{"compound": "the reaction SiHN(C(CH3)(NCH3))(CH3)* → Me-amd* + SiH* on Ru(10-15)", "system": "Me-amd: N,N'-dimethylacetamidinate", "method": "harmonic transition-state theory on rev-vdW-DF2", "remark": "this method missed its lab check on barriers; a lower path, on which other bonds change too, may exist", "log10 of the forward rate constant in s⁻¹ (200 °C)": 4.5, "log10 of the forward rate constant in s⁻¹ (300 °C)": 6.1, "log10 of the forward rate constant in s⁻¹ (400 °C)": 7.2, "log10 of the backward rate constant in s⁻¹ (300 °C, per site at unit coverages)": -0.5}
{"compound": "the reaction cyclo[CH2CH2CH2CHCH]* → cyclo[CH2CH2CHCHCH]* + H* on Si-terminated MnP-type RhSi(011) (axes b < a < c)", "method": "harmonic transition-state theory on rev-vdW-DF2", "remark": "this method missed its lab check on barriers", "log10 of the forward rate constant in s⁻¹ (200 °C)": 7.7, "log10 of the forward rate constant in s⁻¹ (300 °C)": 8.7, "log10 of the forward rate constant in s⁻¹ (400 °C)": 9.5, "log10 of the backward rate constant in s⁻¹ (300 °C, per site at unit coverages)": 8.0, "log10 of the reaction probability per collision from the gas (300 °C)": -0.6}
{"compound": "gas-phase ligand exchange Ru(C2H5)Cp(CO)2 + AlCl3 → RuCpCl(CO)2 + Al(C2H5)Cl2", "method": "transition-state theory with Eckart tunneling on PW6B95-D3(BJ)//ωB97X-D3(BJ)", "remark": "not checked against measurements", "log10 of the rate constant in cm³ molecule⁻¹ s⁻¹ (100 °C, high-pressure limit)": -19.3, "log10 of the rate constant in cm³ molecule⁻¹ s⁻¹ (200 °C, high-pressure limit)": -18.5, "log10 of the rate constant in cm³ molecule⁻¹ s⁻¹ (300 °C, high-pressure limit)": -17.9, "log10 of the rate constant in cm³ molecule⁻¹ s⁻¹ (400 °C, high-pressure limit)": -17.5}
{"compound": "rhombohedral GaInZnO4", "space_group": "R3m, no. 160", "system": "Nb substituting for Ga, ordered model, charge +2, no free-carrier scattering, 1e20 defects/cm³", "method": "r2SCAN + T-matrix and Boltzmann transport", "remark": "this method missed its lab check on dopants that give free carriers; the defect's scattering is probably a little low; the real, disordered material conducts heat much less well", "mean phonon-defect scattering rate (0.5 THz) [ns⁻¹]": 0.011, "mean phonon-defect scattering rate (1 THz) [ns⁻¹]": 0.17, "mean phonon-defect scattering rate (1.5 THz) [ns⁻¹]": 0.96, "mean phonon-defect scattering rate (2 THz) [ns⁻¹]": 3.9, "mean phonon-defect scattering rate (3 THz) [ns⁻¹]": 45, "mean phonon-defect scattering rate (4 THz) [ns⁻¹]": 59}
{"compound": "clean Si(001)-(2×1) with a subsurface Sn atom under the reaction site", "system": "reaction PH3(g) → PH2* + H* (dissociative adsorption) at the two atoms of one dimer (bare Si and bare Si), 2.36 nm² cell", "method": "RPBE//r2SCAN+rVV10", "remark": "not checked against measurements", "reaction energy (from the separated reactants to the product) [eV]": -1.73}
{"compound": "gas-phase reaction Ti(OMe)4(NHMe2) → Ti(OMe)4 + HNMe2", "method": "CCSD(T)//PBE0-D3(BJ)", "remark": "not checked against measurements", "bond dissociation enthalpy at 298 K [kJ/mol]": 72.0}
{"compound": "mixed H/Br-terminated Si(110), made from the one-H-per-top-Si-atom surface by replacing 7.2 H per nm² with Br", "system": "1.25 nm² cell", "method": "r2SCAN+rVV10", "remark": "a rebuilt layer, which a real surface needn't reach; this method missed its lab check on level shifts", "shift of the vacuum level from the unmodified surface (against the potential deep in the slab) [eV]": 0.82}
{"compound": "polar orthorhombic (Pca21) Hf0.5Zr0.5O2 with Y on 6.25% of the cation sites and compensating vacancies on 1.56% of the O sites", "system": "(111) film at +3% biaxial strain, one quasi-random Hf15Zr15Y2O63 cell, single domain, axis 1 the long one and 3 along the polarization as counted from fluorite", "method": "r2SCAN+rVV10", "remark": "not checked against measurements", "piezoelectric constant d33,f of a clamped film (along its normal) [pm/V]": 1.96}